First-principles data

SiSeSF5 [Cm]
functional: r2SCAN+D3(BJ)
remark: doubtful: the cell and its end members may not have kept one structure
energy of mixing from SiSe2F5 and SiS2F5 in the C2/m structure: -7.376 meV/atom